With DFT-r2SCAN, we obtain for the F-O pair (F off-centre on a vacant Mo site and interstitial O) in Mo in Im-3m (108-site supercell, 2.87 Å apart, sharing no host neighbours, F beside 5 Mo, O beside 4 Mo) a shortest O-Mo interatomic distance of 1.93 Å.